1. CdHgZn2Te4 (Cm), +2% uniaxial strain along [100], other dimensions held: PET-OMat-S (machine-learned potential) (remark: without LO-TO splitting) highest-frequency Γ mode without LO–TO splitting 158 cm⁻¹
2. AgCuAl2Te4 (I-4), +3% biaxial strain in the (100) plane, other dimensions held: CAM-B3LYP computed band gap 4.2 eV
3. orthorhombic Mn3Mo2Nb3Ta3W (No. 44): GGA-PBEsol vL (polycrystal) 5.512 km s⁻¹, transverse sound velocity vt of the polycrystalline aggregate 2.859 km s⁻¹, Debye temperature from elastic constants 384.7 K
4. monoclinic O3SbSc (No. 12): optB86b-vdW computed Eg^dir 2.944 eV
5. tetragonal Rh2IrSb (rhodium iridium antimonide) (No. 139), on the lattice of Rh2CoSb: HSE computed band gap 0.0 eV
6. BiSbSTeSe (Cm): r2SCAN+D3(BJ) computed band gap 0.4 eV
7. rhombohedral Ge5Si4Sn (No. 160): PET-MAD-S 1.6 (machine-learned potential) elastic constant C44 36.12 GPa, VRH Poisson's ratio 0.260, empirically predicted hardness HV 6.197 GPa, vL (polycrystal) 5.401 km s⁻¹, transverse sound velocity vt of the polycrystalline aggregate 3.077 km s⁻¹, Debye temperature from elastic constants 359.3 K
8. monoclinic Ge4Se2SnTe3 (No. 8): TASK harmonic average of the effective mass of holes over crystal directions 0.063 mₑ